added oxygen atom in amorphous Ta₄N₅, mean over cells, at the most stable site; DFT (r2SCAN) (remark: a most stable site has a host atom moved to another place, and a lower one may have been missed; a learned potential made the glass); coordination number of O 3.7